Simulation summary

LiAgPb2I6 (lithium silver lead iodide) in R3, No. 146 was studied in MACE-MPA-0 (machine-learned potential) (remark: without LO-TO splitting), where its highest optical phonon frequency at Γ equals 138 cm^-1.